PBE predicts that ordered CoSi0.5Ge0.5 in Pmc2_1 (+1.6% [100] uniaxial strain) has a volume of 12.5 Å³ per atom.